formula & symmetry & case & functional & remark & result \\
\hline
hafnon (HfSiO4) & - & W on the Hf site (W_Hf) & DD-RSH-CAM & - & ZPL energy for hole capture by the 0 charge state 4.78 eV; reorganization energy for hole capture by the q = 0 defect 1.58 eV; mean energy of the phonons coupled to hole capture by a centre of charge 0 63 meV; lower bound on the HR factor for hole capture at charge 0 25.1; classical barrier ΔEb for non-radiative hole capture in the 0 charge state 1.62 eV; peak emission energy Eem for hole capture at charge 0 (if radiative) 3.20 eV \\
cubic ordered Mg0.25Zn0.75Se & P-43m & Y on the Zn site (Y_Zn), ordered alloy & r2SCAN & - & net atomic charge of Y from Bader analysis, defect charge state +1 1.95 e \\
Mo diffusion along the coincidence interface of Rh(111) with Al-terminated α-Al2O3(0001) & - & matched at 3:1 surface cells, rotated by 30°, Al2O3 strained by -2.2% and -2.2% & r2SCAN & this method missed its lab check; an idealized interface; the cell's two interfaces act on each other across the thin layer & segregation energy, E_seg, with respect to the most stable bulk site in Rh (negative for attraction) -0.28 eV \\
wet-etch step in which aqueous F⁻ breaks the Ge-O bond of the GeO cluster model Ge(OH)-OGeOH & - & 3 additional explicit H₂O, etchant at 1 mol L⁻¹, associative reaction path & B3LYP-D4/C-PCM & this method missed its lab check; counts from a minimum that may not be reached & ΔG(lower → upper point) at T = 25 °C using the barrier-determining pair from ωB97M-V 57.3 kJ/mol \\
Sc in place of one Mo atom 4.0 Å below the stepped Mo(321) surface & - & - & rev-vdW-DF2 & - & vertical offset of Sc above the highest atoms of the clean substrate -4.00 Å; off-center displacement of Sc 0.01 Å; nearest Sc–Mo separation 2.76 Å; net Bader charge of Sc 1.20 e; maximum relaxation distance of any host atom 0.09 Å \\
Co segregated to the coincidence interface between Rh(111) and Ti(0001) & - & one solute atom per 1.00 nm², with Ti strained 1.6% and 1.6% to fit a 16:13 surface-cell match at 13.9° rotation & r2SCAN & this method missed its lab check; an idealized interface, with no sites tried inside the Ti; a lower structure may exist; the conductor would break within itself first & change in ideal work of separation per segregant atom, Rice-Wang thermodynamic model, segregant on the Rh fracture surface (negative if embrittling) -0.20 eV; change in work of separation per area for cleavage that leaves the solute on rhodium -0.03 J/m^2 \\
wurtzite AlN & - & H interstitial defect paired with Mg on the Al site (H_i–Mg_Al), charge +1, spin 1/2, about Cs symmetry, nucleus: Mg with 4 N at 1.98 to 2.23 Å, part of the defect, 2.23 Å from the atom with the most spin & HSE06 & the isotropic part lacks core polarization & smallest-magnitude principal value of the ²⁵Mg hyperfine tensor 6.90 MHz; principal value of A(²⁵Mg) with the second-largest magnitude 12.4 MHz; ²⁵Mg HFC principal component Aii (largest in magnitude) 12.6 MHz \\
Pd on Mo's site in amorphous MoN & - & mean over sites & PBEsol on r2SCAN geometries & not checked against measurements; a learned potential made the glass; sites were chosen for an easy hop of the host's atom & hopping barrier to a neighbouring vacant Mo site 0.30 eV \\